| compound | space group | case | functional | remark | ΔEB(Y 3d) relative to the same site in the perfect lattice [eV] | ΔEB(Y 3d) relative to the perfect-crystal Y site average [eV] | initial-state contribution to the Y 3d core-level shift relative to the same site in the perfect crystal [eV] | final-state contribution to the Y 3d core-level shift relative to the same site in the perfect crystal [eV] |
|---|---|---|---|---|---|---|---|---|
| cubic Y2O3 | Ia-3, #206 | F_{O}–F_{O} center, charge 0, atom: Y with 4 O at 2.21 to 2.32 Å and 2 F at 2.32 to 2.56 Å, 2.2 Å from the defect | r2SCAN ΔSCF | such values missed their lab check, which had only other elements | 0.00 | -0.03 | 0.38 | -0.38 |